crystal & space group & case & functional & result \\
\hline
FeCo$_{4}$Sb$_{4}$ & I4/m & - & SevenNet-l3i5 (machine-learned potential) & formation energy from the elements -0.1 eV per atom \\
KRbCdCl2Br2 & Cmcm & - & DFT-HSE06 & cell volume per atom 33 Å3/atom \\
V5W2Cr & I4/mmm & (100) surface, 10.6 Å film & DFT-r2SCAN & average nearest-neighbor distance ⟨d$_{NN}$⟩ 2.523 angstrom; z$_{max}$ − z$_{min}$ of the slab's atomic positions 8.477 angstrom; shortest interatomic distance d$_{min}$ 2.396 angstrom \\
HfZrCTe & P-3m1 & neutral Te-on-Hf antisite, 32-atom cell, from the pure elements & DFT-r2SCAN & formation energy 6.0 eV \\